compound	method	remark	migration activation energy [eV]
diffusion of the interstitial O in bulk CoSi2	r2SCAN+rVV10	the same calculation in r2SCAN missed its lab check	1.14